Sc3BiN (Pm-3m)
functional: r²SCAN
ν_H: 0.295
longitudinal wave velocity of the polycrystalline aggregate: 5.165 km/s
polycrystalline transverse sound velocity: 2.785 km/s
elastic Debye temperature θ_D: 352.6 K

tetragonal Sc3Ni2Hg (P4/mmm)
functional: PBEsol+DMFT
maximum long-time d-shell magnetic moment in the paramagnetic phase: 0.066 μ_B
maximum equal-time d-shell moment: 1.011 μ_B
QP mass enhancement: 1.124

rhombohedral La2FeZnO6 (R-3)
functional: PBEsol+DMFT
maximum long-time d-shell magnetic moment in the paramagnetic phase: 3.802 μ_B
maximum equal-time d-shell moment: 3.954 μ_B

trigonal NaInHfF6 (P312), +1% isotropic strain within the (10-10) plane
functional: GLLB-SC
remark: doubtful
hole eff. mass (directional harmonic avg.): 2.858 m₀

2H-AgAlO2, [0001]–[11-20] shear strain: +2.25%
functional: r²SCAN
E_strain: 0.339 meV atom⁻¹
shear stress σ_s: 0.411 GPa

tetragonal Ru5Au (P4/mmm)
functional: revTPSS
average DOS within approximately ±0.2 eV of the Fermi level: 1.111 states/eV per atom

VSn2PtS8 (P2/m), -3.6% uniaxial strain along [100], other dimensions held
functional: OFR2
net spin moment: 0.1 μB/atom

monoclinic NbWS5 (P2_1/m)
functional: GFN1-xTB (tight binding)
V/N: 16 A^3/atom

h-BN (P6_3/mmc), +0.5% strain applied along the [1-100] axis
functional: r²SCAN+rVV10
calculated band gap: 4.1 eV
measured: unstrained BN (hexagonal, P63/mmc): band gap 6.4 eV (approximate)

Sr3NiBi2O9 (P-3m1)
functional: r²SCAN-L
average DOS within approximately ±0.4 eV of the Fermi level: 0.116 states/eV per atom

orthorhombic FePt6Pd (Pmm2), fixed FeCo6Pd cell
functional: GGA-PBEsol
net spin moment: 0.5 μB/atom

rhombohedral ScIn2B2N5 (R3m)
functional: PET-OMat-S (machine-learned potential)
V/N: 12 A^3/atom

orthorhombic Ba4AgAuO6 (Cmcm), pressurized to 20 GPa
functional: r²SCAN
hole eff. mass (directional harmonic avg.): 0.608 m₀

rhombohedral VIn2AlO6 (R3)
functional: GGA-PBEsol
V/N: 11 A^3/atom

trigonal ordered SnS1.2Te0.8 (P3m1), -1.6% isotropic strain within the (0001) plane
functional: rev-vdW-DF2
remark: doubtful
E_strain: 4.292 meV atom⁻¹

SiGe7 (P-4m2), at 3 GPa
functional: HSE
calculated band gap: 0.9 eV

alpha-Na2CO3, -0.5% isotropic strain within the (0001) plane
functional: HSE
calculated direct band gap: 4.977 eV
E_strain: 0.272 meV atom⁻¹
average in-plane stress (σ_xx + σ_yy)/2 (tensile > 0): -0.667 GPa

tetragonal SiTe2 (I4/mcm)
functional: LDA+SOC
remark: doubtful
average DOS within approximately ±0.2 eV of the Fermi level: 0.434 states/eV per atom

orthorhombic Hf4FeCu3 (Pmmm)
functional: PET-OMat-S (machine-learned potential)
remark: without LO-TO splitting
ω_max(Γ): 190 cm⁻¹

CdHg2Te3 (F222)
functional: PET-OMAD-S (machine-learned potential)
heat of formation: -0.1 eV atom⁻¹

Sc5Ag4Zn (P4/mmm), -1.5% uniaxial strain along [110]
functional: r²SCAN
average DOS within approximately ±0.2 eV of the Fermi level: 0.734 states/eV per atom
uniaxial tensile stress (negative in compression): -1.326 GPa

trigonal ordered Sr0.25Ca0.75Cu (P3m1)
functional: HSEsol
calculated band gap: 0.0 eV

rhombohedral BaBi2O4 (R-3m)
functional: HSE06+D3
calculated direct band gap: 3.759 eV
polycrystalline shear modulus in the Voigt-Reuss-Hill approximation: 8.21 GPa
Hill Young's modulus E_H: 23.17 GPa
C11: 108.4 GPa
C12: 93.60 GPa
C13: 17.33 GPa

Zn4S2SeTe (P3m1), -2% uniaxial strain along [0001]
functional: GLLB-SC
calculated direct band gap: 1.006 eV

monoclinic MnCoPd2 (C2/m)
functional: PET-OMat-S (machine-learned potential)
V/N: 14 A^3/atom

trigonal CaB2F8 (P-3m1), +0.8% isotropic strain within the (0001) plane
functional: r²SCAN+rVV10
effective mass of electrons: 0.81 m₀

MnFeIr2Co2Pb2 (P-4m2), on the lattice of MnFeIr2Co2Ga2
functional: GGA-PBEsol
average DOS within approximately ±0.2 eV of the Fermi level: 1.191 states/eV per atom
near-E_F spin polarization: -66.05 %
highest spin moment of any atom: 3.249 μ_B

rhombohedral Ca4As2HBr (R-3m), R-3m ordered phase, 40% dissimilar pairs
functional: r²SCAN
V/N: 26 A^3/atom

ScMo5 (C2/m)
functional: GGA-PBEsol
bulk modulus B_0: 217 GPa

rhombohedral TaWMoN3 (R3), +0.75% strain applied along the [0001] axis
functional: r²SCAN
avg. transverse strain ε_T: -0.195 %

rhombohedral Ag3AsO4 (R3c), -0.5% strain applied along the [11-20] axis
functional: r²SCAN
lattice parameter c: 10.66 Å
D_calc: 6.625 g cm⁻³
average nearest-neighbor distance ⟨d_NN⟩: 1.919 Å
min. As–1NN distance: 1.697 Å
maximum first-shell bond length around arsenic: 1.716 Å
avg. transverse strain ε_T: 0.214 %
measured: unstrained Ag3AsO4 (P-43n): density 6.657 g/cm³ (298 K)

LiYI4 (C2/m)
functional: HSE06+D3
V/N: 39 A^3/atom